optB88-vdW//rev-vdW-DF2 run on Rh(111) with adsorbed AlHF (remark: the same calculation in rev-vdW-DF2 missed its lab check; a bond is so stretched that an adsorbate may be little more than its pieces) finished: ΔE_f vs. Al(s) and HF(g) = -3.68 eV